First-principles data

Quantum ESPRESSO (PBE, charged gate) gives H|Si5|Cl at −0.2% strain with 16.5×10¹² holes per cm² an applied gate bias of -1.41 V and a SiO₂-equivalent thickness of the total gate capacitance of 1.79 nm. Our DFT code (LDA, rigid bands) predicts that H|Si1Ge1|H with 15×10¹² holes per cm² has an applied gate bias of -1.38 V and a SiO₂-equivalent thickness of the total gate capacitance of 1.70 nm. VASP (PBE, rigid bands) predicts that CH3|Si1Ge1|CH3 at −1.5% strain with 18×10¹² electrons per cm² has an applied gate bias of 3.51 V and a SiO₂-equivalent thickness of the total gate capacitance of 1.63 nm. VASP (PBE, rigid bands) gives CN/Si1Ge1/Br under 2% tensile strain at an electron density of 2×10¹³ cm⁻² an applied gate bias of -1.40 V and a SiO₂-equivalent thickness of the total gate capacitance of 1.82 nm.